Simulation summary

Within DFT-PBEsol, ZrTiMo2Si4 [Pm] is found to have a formation energy from the elements of -0.60 eV atom⁻¹. Within BEEF-vdW, YWO4 [Cmmm] is found to have a formation energy from the elements of -2.65 eV atom⁻¹. Ga2InSc2N5 [C2/m] was studied in DFT-PBEsol, where its formation energy from the elements equals -0.80 eV atom⁻¹. Sc5N4 [R-3m] was studied in HSE06+D3(BJ), where its formation energy from the elements equals -2.04 eV atom⁻¹. Within DFT-r2SCAN, Ba3SSe2 [C2/c] is found to have a formation energy from the elements of -2.40 eV atom⁻¹. Within r²SCAN+D3(BJ)-ATM, CsAg2ScP2O8 [P-3m1] is found to have a formation energy from the elements of -2.27 eV atom⁻¹. Pd9Al2Mn [P-3m1] was studied in DFT-r2SCAN, where its formation energy from the elements equals -0.53 eV atom⁻¹. CuWHf2 [P4/mmm] was studied in DFT (LDA), where its formation energy from the elements equals -0.06 eV atom⁻¹. Hf2InC [R-3m] was studied in DFT-HSE06 (remark: doubtful: it includes the strain energy of another functional's geometry), where its formation energy from the elements equals -0.79 eV atom⁻¹. AgCsF2 [R-3m] was studied in r²SCAN+D4 (remark: doubtful: it includes the strain energy of another functional's geometry), where its formation energy from the elements equals -1.94 eV atom⁻¹. Within DFT-HSE06, Li8Po3Te [Pm-3m] is found to have a formation energy from the elements of -1.04 eV atom⁻¹. Within DFT-r2SCAN, CuZnPtHf [I-4m2] is found to have a formation energy from the elements of -0.52 eV atom⁻¹. Within WC, Cs2SCl4Br2 [I4/mmm] is found to have a formation energy from the elements of -1.29 eV atom⁻¹. Within DFT-PBEsol, ZnKP [P-6m2] is found to have a formation energy from the elements of -0.44 eV atom⁻¹. Bi2GeO5 [Cmc21] was studied in MACE-MPA-0 (machine-learned potential), where its formation energy from the elements equals -1.60 eV atom⁻¹. Within optB86b-vdW, Ga7Pd [Fm-3m] is found to have a formation energy from the elements of -0.07 eV atom⁻¹. β-gallium(III) selenide [Cc] was studied in PET-OMat-S (machine-learned potential), where its formation energy from the elements equals -0.58 eV atom⁻¹. Measurements on Ga2Se3 (phase not stated) find a formation enthalpy of -406 kJ/mol, or -0.841 eV/atom (298 K, emf cell). ScCd2NaSe3S [Cm] was studied in DFT-r2SCAN, where its formation energy from the elements equals -1.20 eV atom⁻¹. GaHgCl [P3m1] was studied in rev-vdW-DF2, where its formation energy from the elements equals -0.51 eV atom⁻¹. CaAuGe [P63/mmc] was studied in r²SCAN+SOC, where its formation energy from the elements equals -0.73 eV atom⁻¹. In3AlCa2O8 [Pm] was studied in MACE-MPA-0 (machine-learned potential), where its formation energy from the elements equals -2.31 eV atom⁻¹. Within DFT-r2SCAN, TiNa2O3 [C2/c] is found to have a formation energy from the elements of -2.67 eV atom⁻¹. As measured, TiNa2O3 (phase not stated) has a formation enthalpy of -1551.6 kJ/mol (298.15 K). ZrNbWN3 [P-3m1] was studied in DFT-r2SCAN, where its formation energy from the elements equals -1.04 eV atom⁻¹. Nb4S5Se3 [Cm] was studied in rVV10, where its formation energy from the elements equals -1.03 eV atom⁻¹.